DFT results

clean Ru(0001) vs. amorphous Al2O3 with 7.2 OH/nm², initial uptake of bis(ethylcyclopentadienyl)ruthenium after the inhibitor aniline (100 Pa; a layer with a one-molecule gap in each cell wherever it stays), at 10 Pa precursor
functional: transition-state theory on optB88-vdW//r2SCAN+rVV10 (no better than guessing on published processes)
remark: r2SCAN+rVV10 missed its lab check on sticking probabilities; first steps on ideal surfaces, not a film's selectivity; one patch of a glass that a learned potential made; the limits are for a further step that takes 1 s or no time; the slab has a lower form; this approach missed its lab check on selectivity; uptake on Ru(0001) may be too high
lower limit of log10 of the uptake-rate ratio Ru(0001)/Al2O3 at 150 °C: 0.0
maximum log10 ratio of uptake rates, Ru(0001) over Al2O3, at 150 °C (upper bound): 14.1